Calculated properties

| Compound | Case | Functional | Remark | Result |
|---|---|---|---|---|
| crystalline Ir3Ti gate electrode on a-Al2O3 | - | DFT (r2SCAN) | a learned potential made the glass | metal work function after separation from the dielectric 4.387 eV; work of separation with slabs frozen at the interface geometry 2.904 J/m² |
| AuIn2(111)/1L-α-In2Se3 (tetrahedral indium down) | - | r2SCAN+rVV10 with HSE06 band edges | this method failed a lab check: a barrier's change between two contacts, against spectra | electron Schottky barrier 0.173 eV; hole Schottky barrier 1.365 eV |
| barium zirconate (100) with an YCu5(10-10) overlayer | - | r2SCAN+rVV10 | this method failed a lab check: work of separation | W_sep 1.69 J/m² |
| tungsten(110)/tungsten trioxide (010) interface | - | r2SCAN+rVV10 | this method failed its lab check | W_sep 1.91 J/m²; min(W_sep, 2γ_metal) 1.91 J/m²; contact angle (CA) 121 degrees |
| cesium dichloroiodide (11-20)/potassium peroxide (110) heterostructure | - | r2SCAN+rVV10 with HSE06 band edges | - | valence-band edge of CsICl2 above that of KO -1.76 eV; conduction-band edge of CsICl2 above that of KO -2.79 eV |
| O-terminated diamond(001) with a zirconium monosilicide overlayer | - | DFT (r2SCAN) | - | interfacial energy σ -3.87 J/m² |
| NbIr(101) with a terbium arsenide (100) overlayer | - | r2SCAN+rVV10 | - | W_sep 2.27 J/m²; smallest cross-interface atomic separation 2.49 Å; interfacial contact potential -0.34 eV |
| dimolybdenum nitride (001) with a lead zirconate (001) (distorted by relaxation) overlayer | - | r2SCAN+rVV10 | it rests on a soft mode; this method missed its lab check | static εzz of the film (z along the normal) 90.3 |
| ruthenium dioxide (100) with a tantalum triselenide (001) overlayer | - | r2SCAN+rVV10 | - | W_sep 0.48 J/m²; smallest cross-interface atomic separation 1.90 Å; interfacial contact potential -0.12 eV |
| P6/mmm NbB2(10-11) on P63/mmc Al5C3N(0001) | - | r2SCAN+rVV10 with HSE06 band edges | this method failed a lab check: a barrier's change between two metals on one substrate | electron Schottky barrier 0.42 eV; hole Schottky barrier 1.88 eV |
| crystalline Mo3Pt gate electrode on a-HfO2, with 4.5 interfacial O atoms per nm² | - | DFT (r2SCAN) | a learned potential made the glass | metal work function after separation from the dielectric 5.352 eV; work of separation with slabs frozen at the interface geometry 2.647 J/m² |
| hydrogen at an interfacial interstitial position in the WSi2(110)/Si(111) contact | impurity sheet density 1.95×10¹⁴ cm⁻² | hybrid DFT (HSE06) | another sort of site lies lower; a nearly equal site gives another shift; a lone dopant may differ; an idealized interface; the same calculation in r2SCAN failed its lab check | Schottky barrier height for electrons, φBn 0.22 eV; hole Schottky barrier height 0.94 eV |
| lanthanum oxysulfide (01-11)/Ba2Bi2O5(100) heterostructure | - | r2SCAN+rVV10 with HSE06 band edges | - | valence-band edge of La2O2S above that of Ba2Bi2O5 0.10 eV; conduction-band edge of La2O2S above that of Ba2Bi2O5 1.45 eV |
| Co(0001) on Y2O3(110) (bixbyite structure) | - | r2SCAN+rVV10 | - | interfacial separation 2.03 Å |
| gallium arsenide (001) with a titanium monosulfide overlayer | - | r2SCAN with HSE06 band edges | this method failed its lab check | electron Schottky barrier 0.74 eV; hole Schottky barrier 0.49 eV |
| titanium ditelluride (0001) with a tungsten carbide (11-20) overlayer | - | r2SCAN+rVV10 | - | W_sep 1.21 J/m²; smallest cross-interface atomic separation 2.79 Å; interfacial contact potential -0.28 eV |
| CuAu(101)/hafnium silicate (100) interface | - | r2SCAN+rVV10 | - | interfacial separation 2.06 Å |
| diamond(001) with a gadolinium diboride overlayer | - | DFT (r2SCAN) | - | interfacial energy σ 3.04 J/m² |
| magnesium fluoride (101) with an iron platinum (101) overlayer | - | r2SCAN+rVV10 | - | smallest cross-interface atomic separation 2.04 Å; interface dipole Δ 0.41 eV |
| Pnma LaLuO3(100) on Pm-3m FeCo(110) | - | r2SCAN+rVV10 | this method missed its lab check | static εzz of the film (z along the normal) 25.5 |
| palladium(111)/bismuth oxychloride (001) interface | - | r2SCAN+rVV10 | this method failed a lab check: a work of adhesion's change between two substrates | W_sep 0.60 J/m²; min(W_sep, 2γ_metal) 0.60 J/m²; contact angle (CA) 133 degrees |
| α-FeSi2 on 6H-SiC(000-1) | - | DFT (r2SCAN) | - | interfacial energy σ 1.44 J/m² |
| a-Al0.7Ta0.3O1.8 gate dielectric on SiGe3 | - | dielectric-dependent PBE0 | a learned potential made the glass; this method failed its lab check | calculated insulator band gap 6.644 eV |
| H-terminated diamond(001) with a Hf2Ga3 overlayer | - | DFT (r2SCAN) | - | interfacial energy σ 1.78 J/m² |